formula & case & functional & remark & result \\
\hline
free-standing (011) slab of monoclinic (P21/c) Hf$_{0.5}$Zr$_{0.5}$O$_{2}$ with 8 cation layers & alternating Hf and Zr planes, +3% biaxial strain, clean surfaces & r2SCAN+rVV10 & not checked against measurements & layer-averaged bond length for cation layer 1 (layer 1 at the face with the higher vacuum level) 2.063 Å; layer-averaged bond length for cation layer 2 (layer 1 at the face with the higher vacuum level) 2.138 Å; layer-averaged bond length for cation layer 3 (layer 1 at the face with the higher vacuum level) 2.134 Å; layer-averaged bond length for cation layer 4 (layer 1 at the face with the higher vacuum level) 2.148 Å; layer-averaged bond length for cation layer 5 (layer 1 at the face with the higher vacuum level) 2.147 Å; layer-averaged bond length for cation layer 6 (layer 1 at the face with the higher vacuum level) 2.139 Å \\
a free-standing (010) film of 6 cation layers cut from polar orthorhombic (Pca21) ZrO2 & polar axis c, with 1 HCl taken up on each face per 27 Å² cell & r2SCAN+rVV10 & not checked against measurements & average bond distance in metal layer 1 counting inward from the surface (mean of top and bottom) 2.167 Å; average bond distance in metal layer 2 counting inward from the surface (mean of top and bottom) 2.149 Å; average bond distance in metal layer 3 counting inward from the surface (mean of top and bottom) 2.151 Å \\
a free-standing (101) film of 6 cation layers cut from polar orthorhombic (Pmn21) HfO2 & indexed on a 3.4 × 5.1 × 3.8 Å cell, with 1 × (F⁻ added on the positive face and O replaced by F on the negative face) per 26 Å² cell & r2SCAN+rVV10 & not checked against measurements; it may have no barrier to the lower form; only metastable & average bond length in cation layer 1 from the positive polar surface 2.060 Å; average bond length in cation layer 2 from the positive polar surface 2.134 Å; average bond length in cation layer 3 from the positive polar surface 2.131 Å; average bond length in cation layer 4 from the positive polar surface 2.132 Å; average bond length in cation layer 5 from the positive polar surface 2.133 Å; average bond length in cation layer 6 from the positive polar surface 2.086 Å \\